Crystal	Symmetry	Functional	net magnetic moment μ [μB per atom]
rhombohedral Si17C18	No. 146	DFT-r2SCAN	0.00
trigonal Sc6Co5Cu3Sn6	No. 156	DFT-r2SCAN	0.00